Calculated properties

Crystal, Space group, System, Method, Remark, Defect formation enthalpy ΔH_f [eV]
Sn2GeSiO8, Cmm2, "neutral Va_O (site 3 of 4), 24 atoms per supercell, pure elements as reference", r2SCAN, doubtful: it includes the strain energy of another functional's geometry, 4.32
MoSi4C5, P3m1, "neutral Si_i, 40 atoms per supercell, pure elements as reference", PBEsol, -, 1.68